Q: What does DD-RSH-CAM give for a barium substitutional on gallium in ordered Ga0.875Al0.125As (F-43m) (ordered-alloy host, Wyckoff position 24g, coordinated by 4 As atoms (mean bond length 2.46 Å)) (remark: not converged with the cell's size; spin-orbit coupling matters here, and is left out; this method missed its lab check)?
A: The (+1/0) donor level above the valence band is 0.52 eV and the (+1/0) donor level below the conduction band is 1.18 eV.

Task: estimate the r2SCAN with HSE06 band edges result for a phosphorus substitutional on fluorine in rhombohedral YOF (remark: an unsure finite-size correction; the host's gap may be too narrow).
Answer: (+6/+4) transition level above the valence band 1.97 eV